Simulation summary

## single Co adatom on bare CoSi2(111), ending in a Si-Co-Si trilayer
transition-state theory on r²SCAN+rVV10 results
remark: this method missed its lab check on barriers
single-path hopping rate in the most favourable direction at 25 °C: 8.8e-17 s⁻¹
single-path hopping rate in the most favourable direction at 100 °C: 6e-11 s⁻¹
single-path hopping rate in the most favourable direction at 250 °C: 0.00027 s⁻¹
single-path hopping rate in the most favourable direction at 400 °C: 1.3 s⁻¹

## isolated Au_ad on pseudomorphic Au_2ML/Ru(0001)
transition-state theory on RPBE results
remark: not checked against measurements; the adatom is metastable, as it's lower once it enters or rearranges the surface; the added element's arrangement is assumed; the prefactor is assumed, and may be tenfold off; only a scale, as the barrier is under 3 kT
single-path hopping rate in the most favourable direction at 400 °C: 1.2e+12 s⁻¹

## Mo monomer on Co(0001) with a quarter of the first-layer atoms replaced by Zr
transition-state theory on r²SCAN+rVV10 with RPBE's prefactor results
remark: not checked against measurements; functionals disagree on its spin; the added element's arrangement is assumed
single-path hopping rate in the most favourable direction at 25 °C: 0.062 s⁻¹
single-path hopping rate in the most favourable direction at 100 °C: 38 s⁻¹
single-path hopping rate in the most favourable direction at 250 °C: 56000 s⁻¹
single-path hopping rate in the most favourable direction at 400 °C: 3.2e+06 s⁻¹

## Ir self-adatom on Ir(111) with 25 at.% Al in the outermost layer
transition-state theory on PBEsol with r²SCAN+rVV10's prefactor results
remark: not checked against measurements; the added element's arrangement is assumed
single-path hopping rate in the most favourable direction at 25 °C: 1.6e+06 s⁻¹
single-path hopping rate in the most favourable direction at 100 °C: 2.8e+07 s⁻¹
single-path hopping rate in the most favourable direction at 250 °C: 7.4e+08 s⁻¹
single-path hopping rate in the most favourable direction at 400 °C: 4.5e+09 s⁻¹

## isolated Ti_ad on pseudomorphic Ti_2ML/Ta(110)
transition-state theory on RPBE with PBEsol's prefactor results
remark: not checked against measurements; the added element's arrangement is assumed; only a scale, as the barrier is under 3 kT
single-path hopping rate in the most favourable direction at 400 °C: 9.8e+10 s⁻¹

## a single C adatom on Ag(111)
transition-state theory on r²SCAN+rVV10 results
remark: this method missed its lab check on barriers
single-path hopping rate in the most favourable direction at 25 °C: 1.6e+10 s⁻¹
single-path hopping rate in the most favourable direction at 100 °C: 5.8e+10 s⁻¹
single-path hopping rate in the most favourable direction at 250 °C: 2.5e+11 s⁻¹

## a single Mo adatom on two layers of pseudomorphic Ag on Mo(110)
transition-state theory on r²SCAN+rVV10 results
remark: not checked against measurements; a lower route may have been missed; the added element's arrangement is assumed
single-path hopping rate in the most favourable direction at 25 °C: 1.6e+08 s⁻¹
single-path hopping rate in the most favourable direction at 100 °C: 1.1e+09 s⁻¹
single-path hopping rate in the most favourable direction at 250 °C: 9.6e+09 s⁻¹
single-path hopping rate in the most favourable direction at 400 °C: 3.2e+10 s⁻¹

## single Mo atom adsorbed on W(110) at a biaxial strain of −3%
transition-state theory on PBEsol with r²SCAN+rVV10's prefactor results
remark: not checked against measurements
single-path hopping rate in the most favourable direction at 25 °C: 0.11 s⁻¹
single-path hopping rate in the most favourable direction at 100 °C: 51 s⁻¹
single-path hopping rate in the most favourable direction at 250 °C: 56000 s⁻¹
single-path hopping rate in the most favourable direction at 400 °C: 2.7e+06 s⁻¹

## F monomer on monolayer WSe₂
transition-state theory on rev-vdW-DF2 with r²SCAN+rVV10's prefactor results
remark: the same calculation in r2SCAN+rVV10 missed its lab check on barriers
single-path hopping rate in the most favourable direction at 25 °C: 2.1e+11 s⁻¹

## single Ti atom adsorbed on Cu(110)
transition-state theory on PBEsol with r²SCAN+rVV10's prefactor results
remark: the same calculation in r2SCAN+rVV10 missed its lab check on barriers; the adatom is metastable, as it's lower once it enters or rearranges the surface; only a scale, as the barrier is under 3 kT
single-path hopping rate in the most favourable direction at 400 °C: 2.5e+11 s⁻¹

## Rh self-adatom on Rh(111) with 25 at.% Pd in the outermost layer
transition-state theory on RPBE with PBEsol's prefactor results
remark: not checked against measurements; functionals disagree on its spin; the added element's arrangement is assumed
single-path hopping rate in the most favourable direction at 25 °C: 17000 s⁻¹
single-path hopping rate in the most favourable direction at 100 °C: 730000 s⁻¹
single-path hopping rate in the most favourable direction at 250 °C: 5.3e+07 s⁻¹
single-path hopping rate in the most favourable direction at 400 °C: 5.8e+08 s⁻¹

## one F atom adsorbed on bare β-Mo₂N-type tetragonal W₂N(001)
transition-state theory on rev-vdW-DF2 results
remark: the same calculation in r2SCAN+rVV10 missed its lab check on barriers; the surface is metastable, as it has a lower form
single-path hopping rate in the most favourable direction at 25 °C: 110 s⁻¹
single-path hopping rate in the most favourable direction at 100 °C: 15000 s⁻¹
single-path hopping rate in the most favourable direction at 250 °C: 3.9e+06 s⁻¹
single-path hopping rate in the most favourable direction at 400 °C: 8.7e+07 s⁻¹

## Pb monomer on monolayer MoS₂
transition-state theory on HSE06//r²SCAN+rVV10 results
remark: the same calculation in r2SCAN+rVV10 missed its lab check on barriers; the prefactor is assumed, and may be tenfold off
single-path hopping rate in the most favourable direction at 25 °C: 2e+10 s⁻¹
single-path hopping rate in the most favourable direction at 100 °C: 7.8e+10 s⁻¹
single-path hopping rate in the most favourable direction at 250 °C: 4.1e+11 s⁻¹

## a single Ni adatom on Si(100)-(2×1), with one Cl on each dimer atom
transition-state theory on PBEsol with r²SCAN+rVV10's prefactor results
remark: the same calculation in r2SCAN+rVV10 missed its lab check on barriers; it lies within the top layers, so is no ordinary adatom
single-path hopping rate in the most favourable direction at 25 °C: 3.7e-09 s⁻¹
single-path hopping rate in the most favourable direction at 100 °C: 7.5e-05 s⁻¹
single-path hopping rate in the most favourable direction at 250 °C: 6.1 s⁻¹
single-path hopping rate in the most favourable direction at 400 °C: 3200 s⁻¹

## Cu monomer on monolayer MoSe₂
transition-state theory on r²SCAN+rVV10 results
remark: this method missed its lab check on barriers
single-path hopping rate in the most favourable direction at 25 °C: 1.5e+07 s⁻¹
single-path hopping rate in the most favourable direction at 100 °C: 1.9e+08 s⁻¹
single-path hopping rate in the most favourable direction at 250 °C: 3.6e+09 s⁻¹
single-path hopping rate in the most favourable direction at 400 °C: 1.8e+10 s⁻¹

## single O atom adsorbed on Pt(111)
transition-state theory on PBEsol with r²SCAN+rVV10's prefactor results
remark: the same calculation in r2SCAN+rVV10 missed its lab check on barriers
single-path hopping rate in the most favourable direction at 25 °C: 41 s⁻¹
single-path hopping rate in the most favourable direction at 100 °C: 7800 s⁻¹
single-path hopping rate in the most favourable direction at 250 °C: 3.1e+06 s⁻¹
single-path hopping rate in the most favourable direction at 400 °C: 8.6e+07 s⁻¹

## single O atom adsorbed on Ni(111)
transition-state theory on RPBE results
remark: the same calculation in r2SCAN+rVV10 missed its lab check on barriers
single-path hopping rate in the most favourable direction at 25 °C: 33000 s⁻¹
single-path hopping rate in the most favourable direction at 100 °C: 1.6e+06 s⁻¹
single-path hopping rate in the most favourable direction at 250 °C: 1.4e+08 s⁻¹
single-path hopping rate in the most favourable direction at 400 °C: 1.6e+09 s⁻¹

## single Pt atom adsorbed on the pristine β-Si₃N₄(0001) surface
transition-state theory on rev-vdW-DF2 with r²SCAN+rVV10's prefactor results
remark: the same calculation in r2SCAN+rVV10 missed its lab check on barriers; the surface is metastable, as it has a lower form
single-path hopping rate in the most favourable direction at 25 °C: 1.8e-25 s⁻¹
single-path hopping rate in the most favourable direction at 100 °C: 5.6e-18 s⁻¹
single-path hopping rate in the most favourable direction at 250 °C: 2e-09 s⁻¹
single-path hopping rate in the most favourable direction at 400 °C: 0.00011 s⁻¹